First-principles data

When a 5-layer stack of MoS2 in AbA BcB CaC BcB AbA stacking (anion positions in capital letters, lowest atomic plane first) is calculated with optB86b-vdW (remark: not checked against measurements), the valence-band maximum (VBM) vs. vacuum above the slab is -5.414 eV and the CBM vs. vacuum (top surface) is -4.445 eV.

When a 5-layer stack of WSe2 in AbA BcB AbA BaB AcA stacking (sites lettered from the bottom, anions in capitals) is calculated with HSE06 on r2SCAN+rVV10 geometries (remark: not checked against measurements), the zone-center VBM energy with the top-side vacuum level set to zero is -5.271 eV, the layer-resolved VBM weight (layer 1, numbered bottom to top) is 7 %, the layer-resolved VBM weight (layer 2, numbered bottom to top) is 32 %, the layer-resolved VBM weight (layer 3, numbered bottom to top) is 35 %, the layer-resolved VBM weight (layer 4, numbered bottom to top) is 20 % and the layer-resolved VBM weight (layer 5, numbered bottom to top) is 5 %.

We ran rev-vdW-DF2 with spin-orbit coupling on a 5-layer stack of WS2 in AbA CaC AbA BcB CaC stacking (anion positions in capital letters, lowest atomic plane first) (remark: not checked against measurements) and found that its zone-center VBM energy with the top-side vacuum level set to zero is -5.447 eV, its layer-resolved VBM weight (layer 1, numbered bottom to top) is 1 %, its layer-resolved VBM weight (layer 2, numbered bottom to top) is 9 %, its layer-resolved VBM weight (layer 3, numbered bottom to top) is 29 %, its layer-resolved VBM weight (layer 4, numbered bottom to top) is 44 % and its layer-resolved VBM weight (layer 5, numbered bottom to top) is 16 %.